Computed values

With BLYP, we obtain for MnO₄Pb₂ in P4̄2₁c, tetragonal a calculated minimum direct band gap of 1.52 eV.

Experimentally, ClNa (Fm-3m) has a band gap of 8.6 eV (298 K). With HSE06 with spin-orbit coupling, we obtain for rock-salt ClNa in Fm3̄m, cubic (on the r2SCAN structure) a calculated minimum direct band gap of 6.51 eV.

Calculations on rock-salt MnO in Fm-3m with r²SCAN+rVV10 yield a calculated minimum direct band gap of 2.33 eV.

With B3LYP, we obtain for Ag₂O₂Pd in Immm, orthorhombic a calculated minimum direct band gap of 2.46 eV.